At the DFT-PBE level, Be₃ZnO₄ (Amm2, no. 38) (+2.25% [010] uniaxial strain) shows a cell parameter a of 2.787 angstrom, a unit cell dimension b of 6.946 angstrom, a cell length c of 7.237 angstrom, a density ρ of 3.707 g/cm^3, a mean nearest-neighbor separation of 1.670 angstrom and a d_min(Zn–first shell) of 1.903 angstrom.